First-principles data

surface reaction MoCl4_ads → MoCl3_ads + Cl_ads on single-crystal Mo(321) by harmonic transition-state theory on RPBE//rev-vdW-DF2 (remark: it probably has a faster way to split; a reactant or product has no intact minimum; further bonds break past the saddle) -> base-10 logarithm of the forward reaction rate constant in s⁻¹ at 200 °C 11.1, base-10 logarithm of the forward reaction rate constant in s⁻¹ at 300 °C 11.3, base-10 logarithm of the forward reaction rate constant in s⁻¹ at 400 °C 11.5, reactive sticking coefficient at 300 °C (log10) 0.0
surface reaction BF2_ads → BF_ads + F_ads on single-crystal Ru(0001) by harmonic transition-state theory on rev-vdW-DF2 (remark: this method missed its lab check on barriers) -> base-10 logarithm of the forward reaction rate constant in s⁻¹ at 200 °C 5.5, base-10 logarithm of the forward reaction rate constant in s⁻¹ at 300 °C 6.8, base-10 logarithm of the forward reaction rate constant in s⁻¹ at 400 °C 7.7, log₁₀(k_−1/s⁻¹), reverse step, per site with θ = 1 for each reacting adsorbate, T = 300 °C 8.0